At the r²SCAN level, rhombohedral TiMoC$_2$ in R$\bar{3}$m shows a shear elastic modulus of 219 GPa and an E-modulus of 531 GPa.
At the r²SCAN level, cubic Rb$_2$LiAlF$_6$ in Fm$\bar{3}$m shows a shear elastic modulus of 18 GPa and an E-modulus of 48 GPa.
According to r²SCAN, C15 YIr$_2$ in Fd$\bar{3}$m has a shear elastic modulus of 91 GPa and an E-modulus of 240 GPa.
According to r²SCAN, Ca3LaNi2 in C2/m has a shear elastic modulus of 13 GPa and an E-modulus of 34 GPa.